Computed values

Within r2SCAN ΔSCF on r2SCAN+rVV10 geometries, a surface Hf atom (bonded to 6 O, and to C of the adsorbate; 0.8 Å below the adsorbate-free surface's top heavy atom) beside reacted AlMe3 (split into C2H6Al (on Hf and O) and CH3 (on Hf)) on clean (001)-oriented monoclinic HfO<sub>2</sub> surface (at a coverage of 0.95/nm²) (remark: its lab check passed, but had no case like this; the surface is metastable, as it has a lower form; other products may be lower; less sure for a transition metal in a compound) is found to have a hafnium 4f7/2 core-electron binding energy shift (ΔCEBE) from the same level in the substrate of 0.06 eV, an initial-state component of the Hf 4f7/2 binding energy shift with respect to the substrate line of 0.03 eV and a Hf 4f7/2 final-state shift vs. the substrate line of 0.03 eV.